HISS run on YAsS2 (space group Cm, No. 8) finished: calculated direct gap Eg,dir = 2.013 eV
hybrid DFT (HSE06) run on Y3PtNi2 (space group P4/mmm, No. 123) (remark: without LO-TO splitting) finished: top zone-centre optical mode = 179 cm-1